Calculated properties

A C atom (bonded to 1 C at 1.57 Å and 3 Si at 1.94 to 1.95 Å; 1.7 Å from the defect's centre; 3.2 Å into the 4H-SiC from the interface at the C face (000-1) of 4H-SiC) at a Si vacancy (charge +1; spin moment 1 μB; 3.9 Å into the 4H-SiC from the interface at the C face (000-1) of 4H-SiC) in a stack of model 4 of a 4H-SiC slab with SiO2-covered polar surfaces was studied in PBEsol ΔSCF on HSE06 geometries (remark: atoms' shifts narrowly missed their lab check; one small model of the interface; the mean of any spin-split line; atoms move off their sites), where its ΔBE(C 1s) vs. the interior average of defect-free 4H-SiC equals 1.16 eV.
The reaction MoCl5 → MoCl4* + Cl* at a full inhibitor layer of 1-octanethiol (bound by OctSH → C8H17S* + ½ H2; 5.9 per nm²), less one molecule per cell, on bare molybdenum(110) (lateral cell area 1.54 nm², under 10 Pa of gas) was studied in transition-state theory on rev-vdW-DF2//r2SCAN+rVV10 (remark: not checked against measurements; each molecule is taken to wait as the bound ion; from a constrained structure, not a true saddle; its electronic state is in doubt; the adsorbed precursor is ionized, so this holds only at about one per cell; the inhibitors move aside, over an unknown barrier; the reference layer relaxed to a lower form; the top may be a constrained point on the way into the layer; with estimated vibrations), where its log10 of the site-normalised net rate (s⁻¹) at 250 °C, parallel reactions not considered equals -1.1, its log10 of the site-normalised net rate (s⁻¹) at 400 °C, parallel reactions not considered equals -1.0 and its log10 of the site-normalised net rate (s⁻¹) at 550 °C, parallel reactions not considered equals -1.0.
Within HSE06 on r2SCAN geometries, an O atom (bonded to 1 In, 1 Ga and 1 Zn; 2.76 Å from the defect) at an O vacancy holding one H (charge -1; as H on metal; the missing O was bonded to 3 In and 1 Ga; nearest metals Ga at 1.9 Å, In at 2.6 Å, In at 2.7 Å, In at 3.1 Å and Ga at 3.2 Å) in amorphous InGaZnO4 with a low mass density of 5.53 g cm⁻³ (remark: such values missed their lab check; a learned potential made the glass; metals trap two of the electrons, and in HSE06 such forms are almost never as stable as charge +1; includes a lasting rearrangement of the glass) is found to have a C_Q(¹⁷O) of 4.65 MHz.
Within CCSD(T)//ωB97X-D3(BJ), the gas-phase electron-impact dissociative ionization e + SiClBr2I → SiClBrI⁺ + Br + 2e (remark: not checked against measurements) is found to have a 0 K thermochemical limit for the reaction of 11.22 eV.
Within rev-vdW-DF2, selenium atom replacing sulfur in a free-standing 1T-SnS2 monolayer is found to have a stable charge state at midgap Fermi level of 0.00 e.
the aqueous cleavage of the Zn-O bond of Zn(OH)(H2O)2-OSn(OH)3 (a cluster model of an oxide of In, Ga, Zn or Sn, such as IGZO or ITO) by OH⁻ (3 further explicit waters, etchant at 1 mol/L, hydrolysis) was studied in ωB97M-V/SMD//B3LYP-D4 (remark: this method missed its lab check; the metal has fewer neighbors than in many solids, so may react far more easily than its film; the metal may hold too few waters; ωB97M-V's barriers on metals are below measured ones; forms with a further bridge, which can be much lower, were left out), where its activation free energy at 25 °C (largest rise from the reactants or any earlier minimum) equals 59.7 kJ/mol and its log10 of the per-bond transition state theory rate in s⁻¹ at 25 °C in 1 M etchant equals 2.3.
A vacancy of La in hexagonal La2O3 (P-3m1) (net spin 1 μB at charge -2 and 0 μB at charge -3) was studied in HSE06 + one-dimensional multiphonon theory (remark: one charge is never the lowest (negative U); the host also self-traps holes; from an extrapolated curve; near or past the s-wave limit, so it only shows fast capture; such values missed their lab check badly, and real capture can be far faster), where its direct multiphonon hole capture cross-section at room temperature, charge state -3 equals 1.1e-13 cm², its direct multiphonon hole capture cross-section at 150 K, charge state -3 equals 2.4e-13 cm², its direct multiphonon hole capture cross-section at 450 K, charge state -3 equals 6.9e-14 cm², its nonradiative hole capture coefficient at room temperature, direct multiphonon emission, for a centre initially in charge state -3 equals 8.7e-07 cm³/s and its local Arrhenius activation energy of the cross-section for capturing a hole at charge -3, near 300 K equals -0.03 eV.
Within transition-state theory on HSE06-D3(BJ)//r2SCAN+rVV10, the reaction O-[C5H13O2Si]* + Hf(NMe2)4 → O-Hf(NMe2)3* + [C5H13O2Si]NMe2* (Hf(NMe2)4 = tetrakis(dimethylamido)hafnium) at a full inhibitor layer of trimethoxy(propyl)silane (bound by Si(nPr)(OMe)3 + H* → SiC5H13O2* + CH4O; 2.5 per nm²) on amorphous HfO2 with 6.7 OH per nm² (1.19 nm² cell, gas at 10 Pa) (remark: not checked against measurements; from a constrained structure, not a true saddle; one patch of a glass that a learned potential made; with estimated vibrations) is found to have a log k (base 10, k in s⁻¹) for the surface reaction from the adsorbed state at 250 °C of -28.7.